Computed values

At the HSE03 level, neutral Cuᵢ in La₃CuAl₃Si₂ in P31m, No. 157 (27-atom cell) shows a density of states within about 0.4 eV of the Fermi level of 0.331 states/eV per atom.
According to DFT-PBEsol, S_P in InGa₃PAs₃ in P3m1, No. 156 (1 in 4) has a substitution energy of 0.10 eV.